Sc₈C₂N₃ in C2/m
functional: PET-OMAD-S (machine-learned potential)
bulk modulus: 110 GPa

YAu8Al2 in C2/m
functional: PBEsol
bulk modulus: 127 GPa

Al5B2N7 in R3m
functional: PET-OMat-S (machine-learned potential)
bulk modulus: 215 GPa

Nb₅TiC₂As₂ in Amm2
functional: PET-MAD-S 1.6 (machine-learned potential)
bulk modulus: 176 GPa

GaAl₂Zn₃Hf in C2/m
functional: HSE06
bulk modulus: 83 GPa

SnCs₂Cl₄Br₂ in I4/mmm
functional: PBEsol
bulk modulus: 11 GPa

AlInV2O8 in C2/m
functional: r2SCAN
bulk modulus: 105 GPa

AuV₄AsN₂ in P6̄m2
functional: PET-MAD-S 1.6 (machine-learned potential)
bulk modulus: 180 GPa

ZrTiGe in P-62m
functional: PBEsol
bulk modulus: 143 GPa

Y₂CI₂ in R3̄m
functional: PET-OMAD-S+D3(BJ) (machine-learned potential)
bulk modulus: 43 GPa

CuYSe₂ in P2/m
functional: PET-OMat-S (machine-learned potential)
bulk modulus: 53 GPa

In₃Hg₂Li₃SeS₇ in P1
functional: SevenNet-0 (machine-learned potential)
bulk modulus: 35 GPa